Simulation summary

Task: estimate the TPSS result for Mo substituting for Si (12-fold site) in C49 TiSi2 (Cmcm) (25% Mo).
Answer: density of states within about 0.4 eV of the Fermi level 0.508 states/eV per atom

Q: What does rVV10 give for 2H-TaSe2?
A: The density of states within about 0.4 eV of the Fermi level is 0.682 states/eV per atom.